With PBEsol, we obtain for HfPd2Mg (P6_3/mmc, no. 194) a lowest optical phonon at the zone centre (negative if imaginary) of 69.69 cm⁻¹, a resistivity from phonons at 300 K (in the basal plane) of 21.58 μΩ cm, a resistivity from phonons at 300 K (along c) of 16.48 μΩ cm, an electron-phonon coupling constant λ of 0.323 and an electrons' mean free path at 300 K of 6.995 nm.

Calculations on Mg3CdSe4 (P-4m2, no. 115) with PBE0-1/3 yield a lowest optical phonon at the zone centre (negative if imaginary) of 49.51 cm⁻¹.

With SevenNet-l3i5 (machine-learned potential), we obtain for RbAgAlF6 (C2) (remark: doubtful) a lowest optical phonon at the zone centre (negative if imaginary) of 58.21 cm⁻¹.

With r²SCAN, we obtain for BeMn3Te4 (P3m1) (remark: not the ground state) a lowest optical phonon at the zone centre (negative if imaginary) of 26.97 cm⁻¹.

Calculations on InGaAlAs3 (Cm, no. 8) with r²SCAN yield a lowest optical phonon at the zone centre (negative if imaginary) of 66.71 cm⁻¹, a mean lattice thermal conductivity at 300 K of 21.85 W/(m K) and a mean lattice thermal conductivity at 300 K with a single isotope of each element of 21.98 W/(m K).

Calculations on MgZn4Te5 (I-4, no. 82) with r²SCAN yield a lowest optical phonon at the zone centre (negative if imaginary) of 61.56 cm⁻¹, a mean electronic relative permittivity of 7.151, a long-wavelength refractive index (mean over directions) of 2.674 and a birefringence (extraordinary less ordinary index) of -0.001.

Calculations on MgHg3ZnTe5 (R3m, no. 160) with PBEsol yield a lowest optical phonon at the zone centre (negative if imaginary) of 16.91 cm⁻¹.

With PBEsol0, we obtain for CuAlCl4 (I-4) a lowest optical phonon at the zone centre (negative if imaginary) of 55.75 cm⁻¹.

Calculations on Ga3AlN4 (P-43m, no. 215) (+0.8% biaxial strain in the (001) plane) with r²SCAN yield a lowest optical phonon at the zone centre (negative if imaginary) of 181.8 cm⁻¹, a mean lattice thermal conductivity at 300 K of 123.8 W/(m K), a lattice thermal conductivity across the c axis at 300 K of 124.8 W/(m K), a lattice thermal conductivity along the c axis at 300 K of 121.7 W/(m K) and a mean lattice thermal conductivity at 300 K with a single isotope of each element of 136.7 W/(m K).

With vdW-DF2, we obtain for Ca3BiBrCl2 (P4/mmm, no. 123) a lowest optical phonon at the zone centre (negative if imaginary) of -26.14 cm⁻¹.

Calculations on In3Al2Sb2As3 (R3m, no. 160) (+1% uniaxial strain along [1-100]) with PET-MAD-S 1.6 (machine-learned potential) yield a lowest optical phonon at the zone centre (negative if imaginary) of 30.24 cm⁻¹.

With PBEsol, we obtain for Sr5CdO6 (C2/m, no. 12) a lowest optical phonon at the zone centre (negative if imaginary) of 75.91 cm⁻¹, a mean electronic relative permittivity of 4.232 and a long-wavelength refractive index (mean over directions) of 2.057.

Calculations on KScS2 (R-3m, no. 166) with r²SCAN yield a lowest optical phonon at the zone centre (negative if imaginary) of 119.5 cm⁻¹, a mean lattice thermal conductivity at 300 K of 6.308 W/(m K), a lattice thermal conductivity across the c axis at 300 K of 7.312 W/(m K), a lattice thermal conductivity along the c axis at 300 K of 4.299 W/(m K) and a mean lattice thermal conductivity at 300 K with a single isotope of each element of 6.376 W/(m K).

With PET-OMat-S (machine-learned potential), we obtain for ScZrRuCo (P4mm, no. 99) (-1.2% biaxial strain in the (100) plane) a lowest optical phonon at the zone centre (negative if imaginary) of 120.8 cm⁻¹.

With r²SCAN, we obtain for Cu2Al (I4/mmm, no. 139) a lowest optical phonon at the zone centre (negative if imaginary) of 196.6 cm⁻¹.

With MACE-MPA-0 (machine-learned potential), we obtain for Ba2Zn2SiGe (P-6m2, no. 187) a lowest optical phonon at the zone centre (negative if imaginary) of 61.55 cm⁻¹.

Calculations on L21 MnCo2Ti with r²SCAN (remark: doubtful) yield a lowest optical phonon at the zone centre (negative if imaginary) of 229.1 cm⁻¹.

Calculations on Cs4TlI4Cl (I4, no. 79) (+1.6% uniaxial strain along [100]) with PET-OMAD-S (machine-learned potential) yield a lowest optical phonon at the zone centre (negative if imaginary) of 19.37 cm⁻¹.

With HSE06+D3, we obtain for HfMo2O8 (P-3m1, no. 164) (-3.6% biaxial strain in the (0001) plane, other dimensions held) a lowest optical phonon at the zone centre (negative if imaginary) of -59.97 cm⁻¹.

With PET-MAD-S 1.6 (machine-learned potential), we obtain for L12 ZrRh3 (Pm-3m, no. 221) (+2.4% biaxial strain in the (111) plane) a lowest optical phonon at the zone centre (negative if imaginary) of 128.8 cm⁻¹.

Calculations on Hf2TaNbC4 (Cmmm, no. 65) with PET-OMat-S (machine-learned potential) yield a lowest optical phonon at the zone centre (negative if imaginary) of 103.3 cm⁻¹.

With PET-MAD-S 1.6 (machine-learned potential), we obtain for BaRhAg2 (R3m, no. 160) a lowest optical phonon at the zone centre (negative if imaginary) of 52.01 cm⁻¹.

With HSE06, we obtain for Na3MnH6 (R-3, no. 148) a lowest optical phonon at the zone centre (negative if imaginary) of -154.0 cm⁻¹.

With r2SCAN+D3(BJ), we obtain for Al2GeO5 (Cmcm, no. 63) a lowest optical phonon at the zone centre (negative if imaginary) of 163.4 cm⁻¹, a mean electronic relative permittivity of 3.171 and a long-wavelength refractive index (mean over directions) of 1.781.